First-principles data

According to r2SCAN meta-GGA, Cl substituting for Co at the coincidence interface of B20 CoSi(001) with TiN(001) (area per solute 0.77 nm², supercell with 4:9 surface cells, rotation angle 0°, in-plane strains in TiN of -2.4% and -2.4%) (remark: this method missed its lab check; an idealized interface, with no sites tried inside the TiN; r2SCAN probably overstates its magnetism; the host has moments that may be an artifact; the interface was relaxed in a higher electronic state) has an effect of solute on work of separation, per solute atom, Rice-Wang (positive = cohesion-enhancing, negative = embrittling), CoSi-side fracture surface carrying the solute of -3.63 eV and a W_sep(segregated) − W_sep(clean) per unit area, solute on the CoSi fracture surface of -0.76 J/m^2.

At the one-shot HSE06 on r2SCAN+rVV10 orbitals and geometries level, a free-standing (0001) La2O3 slab (hexagonal, P-3m1) comprising 4 cation layers (indices based on a 3.9 × 3.9 × 6.1 Å unit cell, 2×2 supercell, coverage of 1 NH3 per 53 Å² on each side) (remark: not checked against measurements; sensitive to the arrangement of H) shows a ΔIP vs. bare film (bulk VBM reference, mean of both surfaces) of -1.11 eV.

According to TASK, interstitial carbon near the interface of SiO2 on Si3N4 (1.3 Å into the amorphous SiO2 from interface 2, bonded to 1 N + 1 O + 1 Si at charge +2, bonded to 1 O + 2 Si at charge -2) (remark: one site in one model; a metastable level in HSE06; its depth differs with its charge; the same calculation in HSE06 missed its lab check) has a (+2/+1) charge transition level above the VBM of amorphous Si3N4 of 0.05 eV.

At the rev-vdW-DF2 level, the band of the umbrella of CH3 bonded to C (2 modes per cell) at the reacting site after the step O-H* + AlEt3 → O-AlEt2* + C2H6 on hydroxylated monoclinic HfO2(-111), with 2.3 terminal OH and 2.3 bridging OH per nm² (1.3 nm² cell) (remark: not checked against measurements; the product may have lower forms) shows a surface-normal component of the infrared intensity per cell of 0.0 km/mol.